DFT results

According to r2SCAN+rVV10, BaCu2O4 (Cmmm) has a volume of 15.3 Å³/atom.

At the HSE06 hybrid DFT level, As1 La3 S6 Sc2 (#36) shows a calculated least direct gap of 1.46 eV and a calculated band gap with spin-orbit coupling of 1.32 eV.